Calculated properties

Al6C3N2 (R-3m), F substituting for N, 1 in 8; optB88-vdW (remark: doubtful: it includes the strain energy of another functional's geometry); ΔE_sub 0.2 eV
Mn₂Fe₅Co (P6̄m2); r2SCAN meta-GGA (remark: doubtful); E_form 0.2 eV per atom
CaCuO₂ (Cmmm), neutral vacancy on the Ca sublattice, 32 atoms per supercell; BEEF-vdW; density of states within about 0.4 eV of the Fermi energy 0.622 states/eV per atom
Mg2Cd3S2Se3 (Cm), (010) surface, 8.4 Å film; HSE06 hybrid DFT; electron affinity χ 3.7 eV
Ni₅Si, (010)-oriented slab, film thickness ~11 Å; HSE06 hybrid DFT; theoretical energy gap 0.0 eV
β-Ge₃N₄ (P6₃/m), Au incorporated on the Ge sublattice, 1/18 substitution; HSE06 hybrid DFT; ΔE_sub 7.7 eV
Fe₂Ir₅Ni₂(001) (C2/m), 11.1 Å thick film; r2SCAN meta-GGA (remark: not the ground state); γ_surf 2.7 J/m^2
Sr₂CaAg₂Al₇ (C2/m), neutral native Sr interstitial, 36 atoms per supercell; r2SCAN meta-GGA; maximum change in position of a host atom 1.383 Å
VWGe₄(110) (C2/m), 9.1 Å thick film; r2SCAN meta-GGA; avg. NN distance rNN 2.607 Å; height difference between the highest and lowest nuclei in the film 8.106 Å; minimum distance between any two atoms 2.560 Å
full-Heusler HfNi2Sn (Fm-3m), Sc substituting for Hf, 1 in 8; r2SCAN meta-GGA; density of states within about 0.4 eV of the Fermi energy 0.510 states/eV per atom
KPtF₆(112̄0) (R3̄m), 7.6 Å thick film; r²SCAN+D3(BJ)+SOC; electron work function 8.4 eV
ordered LiTe₀.₅S₁.₅(001) (P2₁/c), 11.5 Å thick film; DFT (PBEsol); ionization potential 5.5 eV
Sc₅Co₂Au (Fmmm), neutral vacancy on the Co sublattice (site 2 of 2), relative to the pure elements, supercell of 32 atoms; DFT (PBEsol); defect formation energy 1.3 eV
BaSO₄(100) (Pnma), 13.3 Å thick film; vdW-DF3-opt1; electron affinity χ 1.0 eV
ordered Hf₀.₈₇₅Ti₀.₁₂₅C (P4/mmm); HISS; density of states within about 0.4 eV of the Fermi energy 0.085 states/eV per atom
Hf₂PtS₄Se₂ (P3m1), neutral Pt-on-Hf antisite (next to 6 S), relative to the pure elements, supercell of 36 atoms; optB88-vdW (remark: doubtful: it includes the strain energy of another functional's geometry); defect formation energy 4.8 eV
YFe₄Sn₆, (001)-oriented slab, roughly 9 angstroms thick, using the ordered phase's crystallographic axes, outermost tin atoms replaced by silicon; PBEsol+DMFT; largest lasting magnetic moment of any d shell in the paramagnetic regime 1.191 Bohr magnetons; maximum equal-time d-shell moment 2.031 Bohr magnetons; quasi-particle mass in units of the bare band mass 2.650
Hg₃SSe₂ (Cc), Zn incorporated on the Hg sublattice (site 3 of 3), 1/18 substitution; HSE06 hybrid DFT (remark: doubtful: it includes the strain energy of another functional's geometry); ΔE_sub -1.1 eV
Rb2K4SbBi (P-6m2), Sr substituting for Rb (next to 3 Bi and 6 K), 12.5% Sr; r2SCAN meta-GGA; unit-cell edge length a 6.272 Å; lattice parameter c 10.92 Å; average nearest-neighbor distance at the 9-coordinate dopant site 3.873 Å; volumetric strain based on volume per atom -0.600 %
MoPt₃ (I4/mmm), neutral vacancy on the Pt sublattice (site 2 of 2), 36 atoms per supercell; DFT (PBEsol); density of states within about 0.4 eV of the Fermi energy 0.787 states/eV per atom
BaAl₄O₇ (Pmn2₁); DFT (PBEsol); E_form -3.1 eV per atom
Sc₆PAs₅ (C2/m); DFT (PBEsol); bulk modulus B 95 GPa
ilmenite-type NiTiO₃, Mo incorporated on the Ti sublattice, Mo doping level: 12.5%; HSE06 hybrid DFT (remark: not the ground state; doubtful); theoretical width of the largest electronic gap close to EF 1.672 eV; theoretical energy of the lowest unoccupied state relative to the highest occupied state 1.672 eV; total magnetic moment per cell 14 Bohr magnetons; maximum site-projected spin moment 1.713 Bohr magnetons
ZrAg₂In (P4mm), neutral Ag-on-In antisite, 32 atoms per supercell; r2SCAN meta-GGA; mean outward displacement of first-shell atoms from the defect site -0.024 Å; maximum change in position of a host atom 0.080 Å